We ran r²SCAN on an In atom (with a share of the trapped electrons; neighbours O at 2.20, 2.24, 2.26 and 2.34 Å; nearest metal Zn at 2.70 Å; 3.88 Å from the defect) at interstitial H (charge -1; as a hydroxyl; nearest metals In at 2.5 Å, In at 2.7 Å, Ga at 2.9 Å, In at 3.0 Å and Ga at 3.0 Å) in amorphous InGaZnO4 of low density (5.53 g/cm³) (remark: a learned potential made the glass; it may ionize in a larger cell; metals trap two of the electrons, and in HSE06 such forms are almost never as stable as charge +1) and found that its s-electron gain inside the atomic sphere vs. the same atom with no defect is 0.18. When the aqueous oxidation of the Si-Ge bond of SiH2(GeH3)-GeH3 (a cluster model of SiGe) by ClO⁻ (3 further explicit waters, etchant at 1 mol/L, an alternative to the lowest path found, one-step oxidation) is calculated with LC-ωPBE-D3(BJ)/SMD//B3LYP-D4 (remark: this method missed its lab check; ωB97M-V's barriers for Ge and SiGe are far above those from measured etch rates), the Gibbs free energy of activation ΔG‡ at 25 °C for the greatest climb from the reactants or any previously reached minimum is 89.1 kJ/mol. We ran HSE06-D3(BJ)//r²SCAN+rVV10 on the ligand transfer F* + SiCl2(CH3)2 → Cl* + SiFCl(CH3)2, which hands Cl to a top Al atom (originally bonded to 2 O and 2 F) on fluorinated α-phase Al₂O₃(0001) with 10.2 F per square nanometre (in-plane supercell area: 1.37 nm2) (remark: not checked against measurements; the starting site has a lower form) and found that its ΔE_ads before reaction (negative if bound) is -0.71 eV, its overall reaction energy, separated reactants to separated products is -0.29 eV, its reaction energy before product desorption, relative to the separated reactants is -0.75 eV and its product desorption energy is 0.46 eV. We ran RPBE//r²SCAN+rVV10 on the reaction N-H* + N-AlEt2* → (N)2AlEt* + C2H6 (later ligand exchange; following N-H* + AlEt3 → N-AlEt2* + C2H6; the grafted Al is bonded to one N and one NH2 of the surface) on AlN(10-10) surface with every top-layer Al capped by one NH₂ and every top-layer N capped by one H (0.93 nm² simulation cell) (remark: not checked against measurements) and found that its reaction energy to the separated products is -0.23 eV, its reaction energy to the separated products at the best site found is -0.74 eV, its ΔE_rxn (adsorbed products, before desorption) is 0.05 eV and its desorption energy of the gaseous product is -0.28 eV. When the etch step *MoBr3 + *Br → MoBr4(g) (the Mo is an adatom, and takes Br from the terrace) on Br-covered Mo(110) (3.6 Br atoms per nm² on the terrace) (in-plane supercell area: 1.12 nm2) is calculated with transition-state theory on r²SCAN+rVV10 (remark: not checked against measurements; the products lie above the transition state), the log10 of the unimolecular rate constant in s⁻¹ at 25 °C, intermediate to transition state is 6.8, the log10 of the unimolecular rate constant in s⁻¹ at 250 °C, intermediate to transition state is 9.1 and the log10 of the unimolecular rate constant in s⁻¹ at 600 °C, intermediate to transition state is 10.3. When surface decomposition of HCO* to CO* + H* on the Al termination of RuAl(100) is calculated with r²SCAN+rVV10//rev-vdW-DF2 (remark: not checked against measurements), the reaction energy for separately adsorbed reactants and products is 0.51 eV. When gaseous TeOCl (name: chlorooxotellurium) is calculated with ωB97M-V//ωB97X-D3(BJ) (remark: not checked against measurements), the IP_vert is 9.30 eV, the IE_ad is 9.21 eV and the E(neutral) − E(anion) with both at the neutral equilibrium geometry is 2.00 eV. We ran r²SCAN+rVV10 on tricarbonyl(trimethylenemethane)ruthenium adsorbed on a full inhibitor layer of 1,3-dimethylimidazol-2-ylidene (bound by IMe → C5H7N2* + ½ H2; 3.8 per nm²) on Ru (0001), bare (1.57 nm² periodic slab model) (remark: not checked against measurements) and found that its energy of molecular adsorption, with negative values meaning bound is -0.54 eV.